Simulation summary

gaseous TiCl3(NEtMe)⁻, doublet, anion of: trichloro(ethylmethylamido)titanium by ωB97X-D3(BJ) → Hirshfeld partial charge on titanium 0.30 e, Hirshfeld charge on each Cl atom -0.34 e, Hirshfeld charge of the ethylmethylamido group -0.26 e, Hirshfeld N$_α$ − N$_β$ for the Ti atom 0.90, per-atom Cl Hirshfeld spin population 0.03, Hirshfeld spin on the ethylmethylamide ligand 0.02